Calculated properties

- homogeneous gas-phase protolytic reaction between TaCl$_5$ and HI producing TaCl$_4$I and HCl: transition-state theory with Eckart tunneling on PW6B95-D3(BJ)//ωB97X-D3(BJ) (remark: the same calculation in ωB97M-V missed its lab check on rates) log10(k$_∞$/cm³ molecule⁻¹ s⁻¹) at 100 °C -16.7, log10(k$_∞$/cm³ molecule⁻¹ s⁻¹) at 200 °C -15.9, log10(k$_∞$/cm³ molecule⁻¹ s⁻¹) at 300 °C -15.4, log10(k$_∞$/cm³ molecule⁻¹ s⁻¹) at 400 °C -15.0
- gas-phase protolytic ligand exchange between MoF6 and (CH3)2NNH2 forming Mo(CH3N(CH3)NH)F5 and HF: transition-state theory with Eckart tunneling on PW6B95-D3(BJ)//ωB97X-D3(BJ) (remark: the same calculation in ωB97M-V missed its lab check on rates) log10(k$_∞$/cm³ molecule⁻¹ s⁻¹) at 100 °C -18.5, log10(k$_∞$/cm³ molecule⁻¹ s⁻¹) at 200 °C -17.9, log10(k$_∞$/cm³ molecule⁻¹ s⁻¹) at 300 °C -17.5, log10(k$_∞$/cm³ molecule⁻¹ s⁻¹) at 400 °C -17.1
- homogeneous gas-phase protolytic reaction between TiF$_4$ and HCl producing TiClF$_3$ and HF: transition-state theory with Eckart tunneling on PW6B95-D3(BJ)//ωB97X-D3(BJ) (remark: the same calculation in ωB97M-V missed its lab check on rates) log10(k$_∞$/cm³ molecule⁻¹ s⁻¹) at 100 °C -20.2, log10(k$_∞$/cm³ molecule⁻¹ s⁻¹) at 200 °C -18.6, log10(k$_∞$/cm³ molecule⁻¹ s⁻¹) at 300 °C -17.5, log10(k$_∞$/cm³ molecule⁻¹ s⁻¹) at 400 °C -16.8
- homogeneous gas-phase protolytic reaction between SiHCl$_3$ and N$_2$H$_4$ producing SiHCl$_2$NHNH$_2$ and HCl: transition-state theory with Eckart tunneling on PW6B95-D3(BJ)//ωB97X-D3(BJ) (remark: the same calculation in ωB97M-V missed its lab check on rates) log10(k$_∞$/cm³ molecule⁻¹ s⁻¹) at 100 °C -20.5, log10(k$_∞$/cm³ molecule⁻¹ s⁻¹) at 200 °C -19.2, log10(k$_∞$/cm³ molecule⁻¹ s⁻¹) at 300 °C -18.3, log10(k$_∞$/cm³ molecule⁻¹ s⁻¹) at 400 °C -17.7
- formation of NbCl$_4$ and CH$_3$Cl from NbCl$_5$ and CH$_3$ via gas-phase abstraction: transition-state theory with Eckart tunneling on ωB97M-V//ωB97X-D3(BJ) (remark: not checked against measurements) log10(k$_∞$/cm³ molecule⁻¹ s⁻¹) at 100 °C -15.8, log10(k$_∞$/cm³ molecule⁻¹ s⁻¹) at 200 °C -15.0, log10(k$_∞$/cm³ molecule⁻¹ s⁻¹) at 300 °C -14.5, log10(k$_∞$/cm³ molecule⁻¹ s⁻¹) at 400 °C -14.2
- silylation channel of the gas-phase HfI$_4$ + SiH$_4$ reaction leading to Hf(SiH$_3$)I$_3$ + HI: transition-state theory with Eckart tunneling on CCSD(T)//ωB97X-D3(BJ) (remark: not checked against measurements; its basis overbinds saddles with such heavy atoms, so the barrier is probably too low) log10(k$_∞$/cm³ molecule⁻¹ s⁻¹) at 100 °C -40.2, log10(k$_∞$/cm³ molecule⁻¹ s⁻¹) at 200 °C -34.2, log10(k$_∞$/cm³ molecule⁻¹ s⁻¹) at 300 °C -30.2, log10(k$_∞$/cm³ molecule⁻¹ s⁻¹) at 400 °C -27.4
- the gas-phase oxidative addition Ni(PF3)3 + SiH4 → NiH(SiH3)(PF3)3: transition-state theory with Eckart tunneling on PW6B95-D3(BJ)//ωB97X-D3(BJ) (remark: the same calculation in ωB97M-V missed its lab check on rates; part of the path wasn't followed, so the barrier may be higher; needs a change of spin, so may be far slower; may be far slower at low pressure; a path in another spin may be far faster) log10 k (k in cm³ molecule⁻¹ s⁻¹, 100 °C, triplet path, high-pressure limit) -36.8, log10 k (k in cm³ molecule⁻¹ s⁻¹, 200 °C, triplet path, high-pressure limit) -31.6, log10 k (k in cm³ molecule⁻¹ s⁻¹, 300 °C, triplet path, high-pressure limit) -28.2, log10 k (k in cm³ molecule⁻¹ s⁻¹, 400 °C, triplet path, high-pressure limit) -25.8
- the gas-phase protolysis Ir(MeCp)(chd) + N2H4 → Ir(NH2NH)(chd) + MeCpH, MeCpH: 1-methylcyclopentadiene, chd: 1,3-cyclohexadiene: transition-state theory with Eckart tunneling on ωB97M-V//ωB97X-D3(BJ) (remark: this method missed its lab check on rates) log10(k$_∞$/cm³ molecule⁻¹ s⁻¹) at 100 °C -37.5, log10(k$_∞$/cm³ molecule⁻¹ s⁻¹) at 200 °C -32.8, log10(k$_∞$/cm³ molecule⁻¹ s⁻¹) at 300 °C -29.7, log10(k$_∞$/cm³ molecule⁻¹ s⁻¹) at 400 °C -27.5
- gas-phase oxidative addition Pt(CH3)2(cod) + H2O → PtH(CH3)2(cod)(OH), cod: 1,5-cyclooctadiene: transition-state theory with Eckart tunneling on ωB97M-V//ωB97X-D3(BJ) (remark: this method missed its lab check on rates; may be far slower at low pressure) log10(k$_∞$/cm³ molecule⁻¹ s⁻¹) at 100 °C -40.4, log10(k$_∞$/cm³ molecule⁻¹ s⁻¹) at 200 °C -34.7, log10(k$_∞$/cm³ molecule⁻¹ s⁻¹) at 300 °C -30.9, log10(k$_∞$/cm³ molecule⁻¹ s⁻¹) at 400 °C -28.3
- homogeneous gas-phase protolytic reaction between SiH(CH$_3$)$_3$ and HCl producing SiCl(CH$_3$)$_3$ and H$_2$: transition-state theory with Eckart tunneling on PW6B95-D3(BJ)//ωB97X-D3(BJ) (remark: the same calculation in ωB97M-V missed its lab check on rates) log10(k$_∞$/cm³ molecule⁻¹ s⁻¹) at 100 °C -30.1, log10(k$_∞$/cm³ molecule⁻¹ s⁻¹) at 200 °C -26.5, log10(k$_∞$/cm³ molecule⁻¹ s⁻¹) at 300 °C -24.0, log10(k$_∞$/cm³ molecule⁻¹ s⁻¹) at 400 °C -22.3
- gas-phase reaction Mo(CO)5 + C6H5OH → MoH(OC6H5)(CO)5, second reactant: a molecular model of a phenolic hydroxyl; surface modeled: an oxidised carbon mask, or a resist: transition-state theory with Eckart tunneling on PBE0-D3(BJ)//ωB97X-D3(BJ) (remark: not checked against measurements) log10(k$_∞$/cm³ molecule⁻¹ s⁻¹) at 100 °C -27.4, log10(k$_∞$/cm³ molecule⁻¹ s⁻¹) at 200 °C -24.8, log10(k$_∞$/cm³ molecule⁻¹ s⁻¹) at 300 °C -23.1, log10(k$_∞$/cm³ molecule⁻¹ s⁻¹) at 400 °C -21.9
- silylation channel of the gas-phase AlH(CH$_3$)$_2$ + SiHCl$_3$ reaction leading to AlH(SiCl$_3$)(CH$_3$) + CH$_4$: transition-state theory with Eckart tunneling on r2SCAN-D4//ωB97X-D3(BJ) (remark: not checked against measurements) log10(k$_∞$/cm³ molecule⁻¹ s⁻¹) at 100 °C -27.3, log10(k$_∞$/cm³ molecule⁻¹ s⁻¹) at 200 °C -24.7, log10(k$_∞$/cm³ molecule⁻¹ s⁻¹) at 300 °C -22.9, log10(k$_∞$/cm³ molecule⁻¹ s⁻¹) at 400 °C -21.6